Simulation summary

DD-r2SCAN predicts that N on Ga's site in wurtzite GaN in P63mc (in its lowest form at each charge) (remark: not checked against measurements) has a relaxation volume (charge +2, Fermi level at the valence band top) of -0.1 Å³, a relaxation volume (charge +2, Fermi level at the conduction band bottom) of 12.0 Å³, a slope of the formation energy with tensile biaxial strain in the (001) plane (charge +2, Fermi level at the valence band top) of -134 meV/%, a slope of the formation energy with tensile strain under uniaxial stress along [100] (charge +2, Fermi level at the valence band top, minimum over orientations) of -100 meV/% and a slope of the formation energy with tensile strain under uniaxial stress along [100] (charge +2, Fermi level at the valence band top, maximum over orientations) of 64 meV/%.
PBE0-D3(BJ)//ωB97X-D3(BJ) gives the gas-phase dissociative electron attachment e⁻ + BMe2(NCO) → BMe2⁻ + NCO (remark: not checked against measurements) a thermochemical threshold energy at 0 K of 5.90 eV.
r2SCAN ΔSCF predicts that an O atom (neighbours Ga at 1.88 Å (which has 4 O), In at 2.10 Å (6 O), Zn at 2.22 Å (5 O), In at 2.36 Å (5 O); 2.82 Å from the defect) at an O vacancy (charge +2; the missing O was bonded to 1 In, 1 Ga and 2 Zn; nearest metals In at 2.3 Å, Zn at 2.4 Å, Zn at 2.5 Å, Ga at 2.8 Å and Zn at 3.4 Å) in amorphous InGaZnO4 of low density (5.24 g/cm³) (remark: not checked against measurements; a learned potential made the glass; without the cell's charged background, about 0.2 eV higher per unit of positive charge) has a core-level O 1s binding-energy shift (relative to its element's mean in the defect-free film) of 0.29 eV.
LAK on r2SCAN geometries gives an O atom (bonded to 2 Ga and 2 Zn; 3.06 Å from the defect) at interstitial H (charge -1; as a hydroxyl; nearest metals Ga at 2.3 Å, Ga at 2.4 Å, Zn at 2.6 Å, Zn at 2.6 Å and Zn at 2.6 Å) in amorphous In-Ga-Zn oxide (In:Ga:Zn = 2:1:1) (remark: such values missed their lab check; a learned potential made the glass; it may ionize in a larger cell; metals trap two of the electrons, and in HSE06 such forms are almost never as stable as charge +1) a quadrupole coupling C_Q of ¹⁷O of 2.05 MHz.
PBEsol gives Hf0.5Zr0.5O2 in the antipolar orthorhombic phase, space group Pbca (No. 61) (polar-phase (001) in-plane lattice, ε∥ = -1%, this phase in its lowest-energy epitaxial orientation, single quasirandom Hf16Zr16O64 supercell) (remark: not checked against measurements) a calculated band gap of 4.0 eV.
LDA on r2SCAN+rVV10 geometries gives a freestanding HfO2 membrane with (100) faces and 8 cation layers, derived from the tetragonal P42/nmc polymorph (indexed in a 3.6 × 3.6 × 5.2 Å basis, double-sided H2O adsorption, 2 per side per 37 Å² cell) (remark: not checked against measurements) an energy relative to the bulk monoclinic (P21/c) phase and free H2O at 0 K of 118.5 meV per cation and an energy of the crystal that it was cut from relative to the bulk monoclinic (P21/c) phase of 114.6 meV per cation.
HISS + one-dimensional multiphonon theory with HSE06 coupling gives Au on Si's site next to Sb on Si's site in diamond cubic Si in Fd-3m (net spin 1 μB at charge +1 and 2 μB at charge 0) (remark: the spin is unsure; the carrier changes its orbital on the way; from an extrapolated curve; such values missed their lab check badly, and real capture can be far faster) a direct multiphonon capture cross-section at 300 K (hole capture at charge 0) of 1.8e-15 cm².
r2SCAN+rVV10//rev-vdW-DF2 gives adsorbed CH2CCHC on Ni–Si-terminated NiSi(010) (lattice constants ordered b < a < c) (remark: the same calculation in rev-vdW-DF2 missed its lab check) a formation energy (against CH4(g) and H2(g)) of 4.55 eV.
rev-vdW-DF2//r2SCAN+rVV10 gives the reaction O-Ta(NMe2)4* + H → O-Ta(NMe2)3(NMeCH2)* + H2 (hydrogen abstraction by a radical; following O-H* + Ta(NMe2)5 → O-Ta(NMe2)4* + HNMe2; the grafted Ta is bonded to one O of the surface) on hydroxylated (101) surface of α-cristobalite SiO2, 4.9 OH nm⁻², all single silanols (surface supercell of 1.63 nm²) (remark: not checked against measurements) an adsorption energy before reaction (negative if bound) of -0.12 eV, a reaction energy (from the separated reactants to the separated products) of -0.96 eV, a reaction energy (from the separated reactants to the adsorbed products, before desorption) of -0.99 eV and a desorption energy of the gaseous product of 0.03 eV.
rev-vdW-DF2 with HSE06 band edges predicts that interstitial Cr in rhombohedral Bi2Te3 in R-3m (with the pure elements as reservoirs) (remark: a lower state may be missing; not checked against measurements) has a formation energy with Fermi level in mid gap of 0.89 eV and a most stable charge with Fermi level in mid gap of 2 e.
ωB97M-V//ωB97X-D3(BJ) gives the gas-phase dissociative electron attachment e⁻ + C2H3Cl → CH2CCl⁻ + H (parent molecule: chloroethylene) (remark: not checked against measurements) a thermochemical threshold energy at 0 K of 2.88 eV.
transition-state theory on r2SCAN+rVV10 predicts that the reaction CH3* + H* → CH4(g) (recombinative desorption) at two neighbouring rebonded atoms at a step's foot (Ge-CH3 and Ge-H) on H-covered Si(001)-(2×1) with rebonded SB step edges, apart from the reacting sites (surface supercell of 4.73 nm²) (remark: this method missed its lab check on barriers; a state with two lone dangling bonds may have a lower, spin-polarized form) has a log10 of the rate constant of crossing the barrier in s⁻¹ (400 °C) of -4.8, a log10 of the rate constant of crossing the barrier in s⁻¹ (600 °C) of -0.7, a log10 of the rate constant of crossing the barrier in s⁻¹ (800 °C) of 1.9 and a log10 of the rate constant of crossing the barrier in s⁻¹ (1000 °C) of 3.7.
HSE06 on r2SCAN+rVV10 geometries gives w-AlN:Gd with Gd at 16.7% of cation sites ((0001) film, -2% biaxial strain, Al40Gd8N48 SQS cell, homogeneous polarization switching via the h-BN-like structure) (remark: 4f levels left out) a calculated band gap (at the transition state) of 3.6 eV.
TASK on r2SCAN geometries gives bulk SnO2 (P42/mnm) in which Zr substitutes for 4.17 mol% of the Sn (dopant density 1.1×10²¹ cm⁻³) (neutral dopants arranged periodically, fixed undoped r2SCAN cell, without spin-orbit interaction) (remark: the same calculation in HSE06 missed its lab check) a calculated change in the band gap on doping (between the host-like band edges) of 0.190 eV.
detailed balance with unit sticking on optB88-vdW//rev-vdW-DF2 predicts that an AlFI2 adsorbate on γ-phase TiAl(110) with Al termination (remark: the same calculation in rev-vdW-DF2 missed its lab check on binding energies; some starts fell apart, so it may be short-lived) has a log10 of the desorption rate constant in s⁻¹ (200 °C) of -6.7, a log10 of the desorption rate constant in s⁻¹ (300 °C) of -2.5 and a log10 of the desorption rate constant in s⁻¹ (400 °C) of 0.4.
r²SCAN predicts that an In atom (bonded to 6 O; 3.88 Å from the defect) at interstitial H (charge -1; as a hydroxyl; nearest metals In at 2.6 Å, In at 2.8 Å, In at 2.8 Å, In at 2.9 Å and Ga at 3.0 Å) in amorphous In-Ga mixed oxide with a molar In-to-Ga ratio of 3:1 (remark: such values missed their lab check, which had only other elements; a learned potential made the glass; the structure isn't a minimum in HSE06; it may ionize in a larger cell; metals trap two of the electrons, and in HSE06 such forms are almost never as stable as charge +1; includes a lasting rearrangement of the glass; the sign means little, as η is near 1) has a quadrupole coupling C_Q of ¹¹⁵In of -114 MHz and a field-gradient asymmetry η of 1.
PBE0-D3(BJ)/SMD//B3LYP-D4 gives Si–Si bond oxidation by H2O2 in the presence of HCl in water (SiH(SiH3)2-SiH3 cluster model of Si) (3 additional explicit water molecules, 1 M preassociated etchant, single-step oxidation) (remark: this method missed its lab check) a Gibbs energy of the reactant complex relative to the separated reactants (25 °C) of 32.0 kJ/mol, a Gibbs energy of the transition state relative to the separated reactants (2 Si-O bonds form, Si-Si breaks, O-O breaks and H transfer, 25 °C) of 127.9 kJ/mol and a Gibbs energy of the product complex relative to the separated reactants (25 °C) of -432.4 kJ/mol.
transition-state theory on rev-vdW-DF2//r2SCAN+rVV10 gives MoCl5 adsorbed on a full inhibitor layer of 1,2,4-triazole (bound by triazole → C2H3N3*; 2.7 per nm²) on pristine W(110) (supercell area of 1.48 nm²) (remark: not checked against measurements; the inhibitors move aside, over an unknown barrier; with estimated vibrations) a Arrhenius activation energy of molecular desorption (400 °C) of 2.17 eV, a log10 of the rate constant of molecular desorption in s⁻¹ (250 °C) of -2.3, a log10 of the rate constant of molecular desorption in s⁻¹ (400 °C) of 2.4 and a log10 of the rate constant of molecular desorption in s⁻¹ (550 °C) of 5.4.
HSE06 gives vacant O site in amorphous Ga–Zn oxide (Ga:Zn = 2:1) (structure 8, 168 atoms per cell) (remark: a learned potential made the glass; not checked against measurements; the RPA puts such levels lower in energy; corrected for the glass's own relaxation) a transition level below conduction band (+2/0, between each charge's most stable site) of 0.50 eV.
r2SCAN+rVV10 gives one Mo atom adsorbed on two W monolayers grown pseudomorphically on Ta(110) (remark: the added element's arrangement is assumed) a distance to the nearest W atom (at the easiest hop's saddle) of 2.38 Å, a height above the clean surface's outermost atom (at the easiest hop's saddle) of 1.84 Å, a Bader charge (at the easiest hop's saddle) of -0.05 e and a magnitude of its Hirshfeld spin moment (at the easiest hop's saddle) of 0.00 μB.
PBEsol predicts that Hf0.5Zr0.5O2:Ti (Pca2₁, Ti on 12.5% of cation sites) ((001) thin film under +2% epitaxial strain, equal biaxial, one Hf14Zr14Ti4O64 SQS supercell, single-domain, Cartesian 1 along the longest lattice vector of the polar cell, 3 along +P with fluorite as the zero of polarization) (remark: not checked against measurements) has a piezoelectric constant d33,f of a clamped film (along its normal) of -9.11 pm/V.
rev-vdW-DF2 gives splitting of chemisorbed SiHI3 into adsorbed SiHI2 and an iodine adatom on Si-terminated NbSi2(10-12) (remark: this method missed its lab check; the barrier may be too low, as DFT didn't follow the whole path) an energy of the transition state relative to the gas-phase reactant of -1.63 eV.
HSE06 on r2SCAN geometries predicts that 4H-SiC (space group P6₃mc) in which Sb replaces 2.78% of the Si atoms (1.3×10²¹ cm⁻³) (neutral dopants periodically arranged on quasi-cubic sites (4 C neighbors, symmetry 3m), undoped lattice constants from r2SCAN, SOC omitted) (remark: this method missed its lab check; another form is close in energy, and other methods may prefer it) has a calculated change in the band gap (undoped host with as many electrons in jellium) of -0.046 eV, an optical effective mass (undoped host with as many electrons in jellium) of 0.427 m_e and a unscreened plasma energy (undoped host with as many electrons in jellium) of 2.08 eV.
ωB97M-V/SMD//B3LYP-D4 predicts that the aqueous cleavage of the Si-N bond of Si(NH2)2(OH)-NHSiH3 (a cluster model of silicon nitride) by OH⁻ (1 further explicit water, etchant at 1 mol/L, associative path) (remark: this method missed its lab check; with so few waters the separated reactants lie too high, so the etchant seems too reactive) has an electronic energy of the reactant complex relative to the separated reactants of -64.1 kJ/mol, an electronic energy of the first transition state relative to the separated reactants (Si-O forms) of -11.1 kJ/mol, an electronic energy of the intermediate relative to the separated reactants (adduct) of -56.3 kJ/mol, an electronic energy of the second transition state relative to the separated reactants (Si-N breaks and 2 H transfers) of -14.0 kJ/mol and an electronic energy of the product complex relative to the separated reactants of -85.5 kJ/mol.
harmonic transition-state theory on rev-vdW-DF2 gives the bond-breaking step CH3CH2OH* → CH3CHOH* + hydrogen adatom on rhodium (111) with a preadsorbed CO density of 9.9 nm⁻² (A = 1.01 nm²) (remark: this method missed its lab check on clean surfaces' barriers; includes a transfer of charge that depends on the cell, and is probably overstated; the barrier may be too high, as the path starts above the reactants' lowest state; the barrier may be too low, as DFT didn't follow the whole path) a log10 of the backward rate constant in s⁻¹ (300 °C, per site at unit coverages) of 6.7.
HSE06//r2SCAN+rVV10 gives β-Si3N4(0001) (6.0 OH/nm², 6.0 NH/nm²) after Cl substitution of 4.0 OH/nm² (cell area 1.50 nm²) (remark: the starting surface has a lower form) a shift of the vacuum level from the unmodified surface (against the potential deep in the slab) of -0.16 eV.
r2SCAN on HSE06 geometries gives Mg on Si's site in 4H-SiC in P63mc (4H polytype, charge 0, spin 1, on the quasi-cubic site of Si, about Cs symmetry, nucleus: C with 4 Si at 1.88 to 1.90 Å, 5.47 Å from the atom with the most spin, mean of 2 alike) a net spin on the atom (in its Voronoi cell) of 0.083 electrons.
PBEsol gives polar orthorhombic (Pca21) Hf0.5Zr0.5O2 with S on 6.25% of the anion sites (stress-free, Hf16Zr16O60S4 SQS supercell, one configuration) a mean static permittivity (at fixed strain) of 26.6, a static permittivity along the long axis a (at fixed strain) of 23.2, a static permittivity along b (at fixed strain) of 26.8 and a static permittivity along the polar axis c (at fixed strain) of 29.6.
r2SCAN ΔSCF gives an O atom (neighbours Zn at 1.90 Å (which has 4 O), In at 2.10 Å (5 O), In at 2.12 Å (6 O); 2.37 Å from the defect) at interstitial H (charge -1; as H on metal; nearest metals In at 1.8 Å, In at 2.0 Å, In at 2.9 Å, In at 2.9 Å and In at 3.0 Å) in amorphous In-Zn mixed oxide with a molar In-to-Zn ratio of 1:1 (remark: not checked against measurements; a learned potential made the glass; usually not the lowest form at this charge; without the cell's charged background, about 0.2 eV higher per unit of positive charge) a core-level O 1s binding-energy shift (relative to its element's mean in the defect-free film) of -0.61 eV.
B2GP-PLYP-D3(BJ)//ωB97X-D3(BJ) predicts that the gas-phase dissociative electron attachment e⁻ + SiEt2Cl → SiEtCl⁻ + C2H5 (remark: not checked against measurements) has a thermochemical threshold energy at 0 K of 1.37 eV.
LDA gives cation–anion codoped Pca2₁ ZrO2 (Al on 6.25% of cation sites, F on 3.12% of anion sites) (mechanically free, single Zr30Al2O62F2 SQS, monodomain, long axis as 1, polarization as 3, sign of P taken from the fluorite reference) (remark: not checked against measurements) an elastic constant C11 of 356 GPa, an elastic constant C22 of 384 GPa, an elastic constant C33 of 375 GPa, an elastic constant C23 of 134 GPa, an elastic constant C13 of 111 GPa and an elastic constant C12 of 147 GPa.
HSE06 on r2SCAN geometries gives a Ga atom (bonded to 5 O; 3.44 Å from the defect) at interstitial H (charge +1; as a hydroxyl; nearest metals In at 2.7 Å, In at 2.8 Å, In at 2.9 Å, In at 3.0 Å and In at 3.1 Å) in a-InGaZnO (In:Ga:Zn = 4:1:1) (remark: such values missed their lab check; a learned potential made the glass; includes a lasting rearrangement of the glass) a quadrupole coupling C_Q of ⁷¹Ga of 15.7 MHz.